Calculated properties

* Hg₂SbI₂ (P1̄): r2SCAN+D3(BJ)-ATM volume 37 Å³ per atom
* PdO₂F (C222₁), on the lattice of NiO2F: PBEsol+DMFT largest lasting moment of a d shell in the paramagnet 0.536 μB, largest instantaneous moment of a d shell 1.230 μB, mass enhancement of the quasiparticles 2.529
* Fe₂Co₃Ge (P3̄m1), -1% uniaxial strain along [0001]: HSE06 volume 12 Å³ per atom
* YTi₃ (P6₃/mmc): PBEsol resistivity from phonons at 300 K (in the basal plane) 61.95 μΩ cm, resistivity from phonons at 300 K (along c) 104.1 μΩ cm, electron-phonon coupling constant λ 0.555, electrons' mean free path at 300 K 3.255 nm
* K₄SeSO₆ (P3m1): MS0 theoretical smallest direct gap 4.983 eV
* Ba4Pb2BiAsSb2 (Pm), on the lattice of Ba4Hg2BiAsSb2: HSE06 theoretical band gap 0.0 eV
* TlTeS (P1), +2.25% biaxial strain in the (001) plane: rev-vdW-DF2 energy relative to the unstrained cell 2.429 meV/atom, mean in-plane stress, positive in tension 0.528 GPa
* SrV₂O₆ (C2/m), +2.4% biaxial strain in the (010) plane: mTASK theoretical smallest direct gap 3.612 eV
* AuCuIn2Te4 (I-42m): WC bulk modulus 51 GPa
* 3R-TaSe₂ (R3m), +3% shear strain between [1-100] and [11-20]: r2SCAN+D3(BJ) mean distance to the nearest neighbour 2.579 Å, shortest distance from Se to its first shell of neighbours 2.577 Å, longest distance from Se to its first shell of neighbours 2.604 Å
* TlSbF₄ (C2), +1% biaxial strain in the (001) plane: PBEsol (remark: doubtful: it relaxed to a cell whose proportions differ from the given one's by over 8%) energy relative to the unstrained cell 0.245 meV/atom, mean in-plane stress, positive in tension 0.194 GPa
* Rb₂TlInO₄ (P2/m), +1% biaxial strain in the (010) plane: PBEsol static dielectric constant 13
* Zn₅SSe₄ (R3m): MACE-MPA-0+D3(BJ) (machine-learned potential) volume 22 Å³ per atom
* GeSn₆C (P3m1): PET-OMAD-S (machine-learned potential) volume 28 Å³ per atom
* SrLuZn₂Si₂ (P3̄m1), on the lattice of SrLaZn2Si2: LDA density of states within about 0.2 eV of the Fermi level 0.485 states/eV per atom
* Hf₂V₂N₃ (I4/mmm): PBEsol lowest optical phonon at the zone centre (negative if imaginary) 146.4 cm⁻¹, resistivity from phonons at 300 K (in the basal plane) 39.98 μΩ cm, resistivity from phonons at 300 K (along c) 24.36 μΩ cm, electron-phonon coupling constant λ 0.539, electrons' mean free path at 300 K 3.893 nm
* Cd₄STe₃ (P3m1): r2SCAN density 5.495 g/cm³, mean distance to the nearest neighbour 2.725 Å, lattice constant a 4.518 Å, lattice constant c 14.78 Å, mean distance from the Cd site to its 4 nearest neighbours 2.772 Å
* Y₃SeP₂ (Immm): PBEsol (remark: without LO-TO splitting) highest zone-center phonon frequency 304 cm⁻¹
* antiperovskite Y₃TlC (Pm3̄m): LDA theoretical band gap 0.0 eV
* beta-W, +1.5% biaxial strain in the (001) plane: r2SCAN density of states within about 0.2 eV of the Fermi level 0.296 states/eV per atom, energy relative to the unstrained cell 15.61 meV/atom, mean in-plane stress, positive in tension 9.952 GPa
* CoPtBr₆ (R3̄): r2SCAN net magnetic moment 0.4 μB per atom
* SrZrO3 (C2/m): r2SCAN mean electronic relative permittivity 3.749, long-wavelength refractive index (mean over directions) 1.936
* SnGe3S8 (P1): PBEsol shear modulus (Hill average) 10.80 GPa, Young's modulus (Hill average) 26.69 GPa, highest zone-centre vibration of the computed cell 412.3 cm⁻¹, energy of mixing from SnS2 and GeS2 in the P21 structure -6.581 meV/atom, Poisson's ratio (Hill average) 0.236, longitudinal speed of sound in a polycrystal 3.087 km/s
* CdHg5S4Te2 (P3m1), +3% uniaxial strain along [11-20]: PET-MAD-S 1.6+D3(BJ) (machine-learned potential) lowest optical phonon at the zone centre (negative if imaginary) 11.31 cm⁻¹
* VP2 (C2/m): r2SCAN (remark: without LO-TO splitting) highest zone-center phonon frequency 447 cm⁻¹
* WMoO₆ (R3m), -1% uniaxial strain along [0001]: HSE06 (remark: without LO-TO splitting) highest zone-center phonon frequency 1095 cm⁻¹
* MgHf₂C (P6₃/mmc): r2SCAN lattice constant a 3.279 Å, lattice constant c 15.66 Å, density 8.959 g/cm³, mean distance to the nearest neighbour 2.515 Å, shortest distance from Mg to another atom 3.279 Å
* In₂Al₃GaAs₄Sb₂ (Cm): PBE0+SOC theoretical band gap 1.0 eV
* Cs2Hg2Br2ICl3 (Pm): HSE06 theoretical band gap 3.3 eV
* Cu5Sn (C2/m): r2SCAN formation energy 0.1 eV per atom
* KIF₂ (P6₃/mmc), +3% biaxial strain in the (10-10) plane: r2SCAN (remark: without LO-TO splitting) highest zone-center phonon frequency 460 cm⁻¹
* BaPtGa₃ (I4mm): r2SCAN resistivity at 300 K 25 μΩ cm